{"formula": "LiPr4Sn8", "sg": "Pmm2", "xc": "r²SCAN", "elastic shear modulus [GPa]": 35, "E [GPa]": 88}
{"formula": "Mn5Ge", "sg": "Cmmm", "xc": "PBEsol+DMFT at 600 K with a fixed double counting, paramagnetic", "DMFT spectral gap in the paramagnetic state [eV]": 0.0, "max. local √⟨m_z²⟩ (DMFT) [μB]": 3.40, "maximum single-axis long-lived local moment of the paramagnetic phase from DMFT [μB]": 3.14}
{"formula": "YMoN3", "sg": "R3c", "xc": "r²SCAN", "D_calc [g/cm^3]": 6.08, "formation energy with respect to competing phases [meV/atom]": 63, "cohesive energy of the solid [eV/atom]": 5.88}
{"formula": "Co3GaGe2", "sg": "P6/mmm", "xc": "r²SCAN", "D_calc [g/cm^3]": 7.90, "formation energy with respect to competing phases [meV/atom]": 10, "cohesive energy of the solid [eV/atom]": 4.25, "Fermi-level density of states [per eV per atom]": 0.34}
{"formula": "KSmO2", "sg": "R-3m", "xc": "HSE", "remark": "4f levels left out", "computed smallest direct gap [eV]": 5.42}
{"formula": "Zn3Al2Te6", "sg": "R3", "xc": "HSE", "computed energy band gap [eV]": 2.46}
{"formula": "Rb3AuPb4(110) surface", "sg": "Pmmn", "xc": "r²SCAN", "remark": "may be polar", "γ_surf [J/m^2]": 0.23}
{"formula": "monocalcium aluminate", "sg": "P6322", "xc": "r²SCAN", "magnetic moment per atom [Bohr magnetons per atom]": 0.00}